DFT results

Formula; Case; Theory; Remark; Formation energy of the most stable site plus percolation barrier for migration, charge +1 [eV]
interstitial H in non-crystalline Ga-Zn oxide of metal ratio Ga:Zn = 2:1; 168-atom sample no. 6, Fermi level at the conduction band minimum, against ½H2; DD-PBE0; "a learned potential made the glass; the activation energy is too high, to judge by measurements"; 1.73